DFT results

## lithium palladium protactinium sulfide (LiPdPaS$_3$) (Cmcm, #63)
r2SCAN+rVV10 shifted to the HSE06 gap results
index of refraction along a at a wavelength of 589 nm: 4.49
index of refraction along b at a wavelength of 589 nm: 3.17
n$_c$(589 nm): 4.34

## cadmium uranium oxide (Cd$_3$UO$_6$) (R$\bar{3}$, #148)
r2SCAN shifted to the HSE06 gap results
ordinary refractive index at 589 nm: 2.11
n$_c$(589 nm): 2.09

## rubidium lithium chromium iodide (Rb$_2$LiCrI$_6$) (C2/m, #12)
r2SCAN+U+rVV10 shifted to the HSE06 gap results
refractive index (589 nm, 39° from c): 2.22
RI at 589 nm (vibration direction 30° from a): 2.40
index of refraction along b at a wavelength of 589 nm: 2.41

## cesium protactinium chloride (Cs$_3$PaCl$_8$) (I$\bar{4}$2m, #121)
r2SCAN+rVV10 shifted to the HSE06 gap results
ordinary refractive index at 589 nm: 1.82
n$_c$(589 nm): 1.87

## SrMn6O12 (C2/m)
r2SCAN+U shifted to the HSE06 gap results
RI at 589 nm (vibration direction 54° from a): 2.58
index of refraction along b at a wavelength of 589 nm: 3.32
refractive index (589 nm, 13° from c): 3.36

## Sr(N$_3$)Cl (P2$_1$/m, #11)
r2SCAN shifted to the HSE06 gap results
index of refraction along b at a wavelength of 589 nm: 1.66
refractive index at 589 nm for light polarized nearly perpendicular to the ab plane: 1.67
RI at 589 nm (vibration direction 6° from a): 2.29

## RhSeBr (C2/m, #12)
r2SCAN+rVV10 shifted to the HSE06 gap results
refractive index at 589 nm normal to the bc plane: 3.48
n$_c$(589 nm): 4.01
index of refraction along b at a wavelength of 589 nm: 4.01

## cesium manganese vanadium selenide (Cs$_2$MnVSe$_4$) (Fddd, #70)
r2SCAN+rVV10 shifted to the HSE06 gap results
index of refraction along a at a wavelength of 589 nm: 3.30
index of refraction along b at a wavelength of 589 nm: 2.22
n$_c$(589 nm): 2.19

## AgGeInS4 (I-4)
r2SCAN shifted to the HSE06 gap results
ordinary refractive index at 589 nm: 2.62
n$_c$(589 nm): 2.57

## TiV$_3$Sb$_2$(PO$_4$)$_6$ (P1, #1)
r2SCAN+U shifted to the HSE06 gap results
RI at 589 nm (vibration direction 38° from a): 1.56
RI at 589 nm (vibration direction 57° from a): 1.73
refractive index (589 nm, 25° from c): 1.80

## P$_4$O$_6$S$_4$ (I$\bar{4}$c2, #120)
r2SCAN+rVV10 shifted to the HSE06 gap results
ordinary refractive index at 589 nm: 1.84
n$_c$(589 nm): 1.85

## CePd3Rb2S6 (Fmmm)
r2SCAN+rVV10 shifted to the HSE06 gap results
index of refraction along a at a wavelength of 589 nm: 3.68
index of refraction along b at a wavelength of 589 nm: 2.94
n$_c$(589 nm): 3.94

## C$_{15}$H$_{16}$Cl$_2$N$_2$Pd (P$\bar{1}$, #2)
r2SCAN+rVV10 shifted to the HSE06 gap results
RI at 589 nm (vibration direction 39° from a): 1.73
refractive index (589 nm, 55° from c): 2.09
refractive index (589 nm, 51° from c): 2.26

## (HCl)2(Br2) (P-1)
r2SCAN+rVV10 shifted to the HSE06 gap results
RI at 589 nm (vibration direction 38° from a): 1.58
refractive index (589 nm, 35° from c): 1.74
589 nm refractive index along an indicatrix axis inclined at 41° to b: 2.37

## Bi$_4$Mg(P$_2$O$_7$)$_4$ (P1, #1)
r2SCAN shifted to the HSE06 gap results
589 nm refractive index along an indicatrix axis inclined at 36° to b: 1.77
RI at 589 nm (vibration direction 46° from a): 1.83
refractive index (589 nm, 46° from c): 1.87

## cesium lithium scandium bromide (Cs$_2$LiScBr$_6$) (R$\bar{3}$m, #166)
r2SCAN+rVV10 shifted to the HSE06 gap results
ordinary refractive index at 589 nm: 1.88
n$_c$(589 nm): 1.89

## tetragonal scheelite BiVO4 (I41/a)
r2SCAN shifted to the HSE06 gap results
ordinary refractive index at 589 nm: 2.68
n$_c$(589 nm): 2.47
experiment: BiVO4 (phase not stated): refractive index = 2.45 (at 670 nm, mean index), refractive index = 2.45 (single crystal, at 670 nm, mean refractive index)

## Rb2MgPo2 (Ibam)
r2SCAN+rVV10 shifted to the HSE06 gap results
index of refraction along a at a wavelength of 589 nm: 2.39
index of refraction along b at a wavelength of 589 nm: 2.39
n$_c$(589 nm): 2.46

## Cs$_4$Th$_2$(P$_2$S$_6$)$_3$ (P$\bar{1}$, #2)
r2SCAN+rVV10 shifted to the HSE06 gap results
refractive index (589 nm, 58° from c): 2.25
RI at 589 nm (vibration direction 40° from a): 2.32
589 nm refractive index along an indicatrix axis inclined at 27° to b: 2.42

## potassium thallium bromide (KTl$_2$Br$_4$) (P2/m, #10)
r2SCAN+rVV10 shifted to the HSE06 gap results
refractive index (589 nm, 30° from c): 2.12
RI at 589 nm (vibration direction 47° from a): 2.16
index of refraction along b at a wavelength of 589 nm: 2.31

## C$_8$H$_{13}$CdCl$_2$N$_5$O$_4$ (P$\bar{1}$, #2)
r2SCAN+rVV10 shifted to the HSE06 gap results
RI at 589 nm (vibration direction 30° from a): 1.60
refractive index (589 nm, 58° from c): 1.84
589 nm refractive index along an indicatrix axis inclined at 38° to b: 1.87

## LiCe(CN$_2$)$_2$ (P2$_1$/m, #11)
r2SCAN shifted to the HSE06 gap results
index of refraction along b at a wavelength of 589 nm: 1.76
RI at 589 nm (vibration direction 31° from a): 1.96
refractive index (589 nm, 42° from c): 2.14

## Ag2PtBr8 (C2/m)
r2SCAN+rVV10 shifted to the HSE06 gap results
index of refraction along b at a wavelength of 589 nm: 2.35
RI at 589 nm (vibration direction 32° from a): 2.57
refractive index (589 nm, 55° from c): 4.87

## potassium protactinium molybdenum oxide (K$_2$PaMoO$_6$) (I4/mmm, #139)
r2SCAN shifted to the HSE06 gap results
ordinary refractive index at 589 nm: 2.41
n$_c$(589 nm): 2.24